Simulation summary

* wolframite-type GaNbO4 (001), 7.4 Å film: HISS+SOC electron affinity 3.42 eV